Computed values

Calculations on HgIn2Ge2Si3As4 (Cc) with DFT (r2SCAN) yield a mass density of 5.45 g/cc, an energy above the convex hull of competing phases of 92 meV per atom and a cohesive energy (E_coh) of 3.28 eV atom⁻¹.

With r²SCAN+rVV10, we obtain for the ordered Ba0.5Sr0.5Si2(001) surface (Pnma) a surface formation energy of 0.65 J m⁻².

Calculations on Al2HfO5 (Pbam) with DFT (r2SCAN) yield a bulk modulus K of 214 GPa.

Calculations on the Co31Pt9Cu6Ge2(0001) surface (P3m1) with DFT (r2SCAN) yield an Ead of C using r²SCAN of 2.96 eV, a CH3 adsorption energy using the regularized-restored SCAN (r²SCAN) functional of 0.50 eV and a r²SCAN adsorption energy difference ΔE_C − ΔE_CH3 of 2.46 eV.